Crystal & Symmetry & Method & Result \\
\hline
Y3AgSnS7 & P63 & r²SCAN & 3p-projected electron count per S site in the occupied bands 4.7; centre of gravity of the occupied S 3p states with respect to the top of the valence band -2.43 eV \\
rhombohedral Na$_2$TlPbCl$_6$ & R3, #146 & HSE06 & size of the largest magnetic moment inside any thallium atomic sphere 0.29 Bohr magnetons \\
trigonal BiRhSbO$_6$ & P$\bar{3}$1c, #163 & r²SCAN & d$_{NN}$(Rh–O) 1.99 angstrom; d$_{NN}$(Sb–O) 2.00 angstrom; d$_{NN}$(Bi–O) 2.36 angstrom \\
orthorhombic CsLi$_2$Cl$_3$ & Pbcn, #60 & r2SCAN+rVV10 & energy separation ΔE to the next valence band 0.00 eV \\
Zr2PtSi2 & C2/m & r²SCAN & compression modulus 170 GPa \\
tetragonal NiPt$_2$ & I4/mmm, #139 & r²SCAN & real permittivity ε′ at 633 nm -16; ε″(633 nm) 25 \\
orthorhombic CaCuScSeS$_2$ & Cmcm, #63 & r²SCAN & d$_{NN}$(Cu–S) 2.27 angstrom; d$_{NN}$(Cu–Se) 2.42 angstrom; d$_{NN}$(Sc–S) 2.61 angstrom; d$_{NN}$(Ca–S) 2.93 angstrom \\
triclinic BaRuF$_6$ & P$\bar{1}$, #2 & HSE06 & computed min. direct gap 2.48 eV \\
monoclinic Na$_3$AgSn$_2$O$_6$ & C2/m, #12 & r²SCAN & energy separation ΔE to the next valence band 0.00 eV \\
orthorhombic NiPd$_3$As$_2$ & Ibam, #72 & r²SCAN & d$_{NN}$(Ni–As) 2.37 angstrom; d$_{NN}$(Pd–As) 2.43 angstrom \\
KEuIrH6 & F-43m & r²SCAN & B/G 1.82; longitudinal wave speed c$_L$ 3.43 km/s; shear sound velocity 1.93 km/s; average acoustic velocity 2.15 km/s; Debye temperature 275 K; κ$_{ph}$,min 0.75 W/(m K) \\
HfCrRuAl & F-43m & r²SCAN & compression modulus 169 GPa \\